DFT results

Calculations on Sc$_{2}$IrCu [Fm$\bar{3}$m] (+2.4% biaxial strain parallel to (110)) with DFT (PBEsol) yield a density of states within about 0.2 eV of the Fermi level of 0.599 states/eV per atom, a mean Fermi velocity of 4.746 10⁵ m/s, an energy relative to the unstrained cell of 11.58 meV/atom and a mean in-plane stress, positive in tension of 4.638 GPa.
Calculations on HfTaCS [P$\bar{6}$m2] with HISS yield a computed band gap of 0.00 eV.